Calculated properties

When AuPd2Hf (I4/mmm, tetragonal) is calculated with GGA-PBE, the density is 14.47 g/cm³, the energy above competing phases is -3 meV/atom, the cohesive energy is 4.96 eV/atom and the states at Fermi level is 0.32 per eV per atom.

When NaLiSc2O4 (R-3m) is calculated with r2SCAN meta-GGA, the energy of formation is -3.17 eV per atom.

When hydrogen in copper with a vacancy concentration of 1000 ppm at +1.5 GPa and 136 °C is calculated with VASP (PBEsol) (remark: positive pressure is hydrostatic tension), the migration barrier is 0.399 eV, the trap's binding energy is 0.268 eV and the log10 of the apparent D in m²/s is -12.46.

When InHg(11-23) (R-3m, rhombohedral) is calculated with GGA-PBE, the surface energy is 0.30 J/m².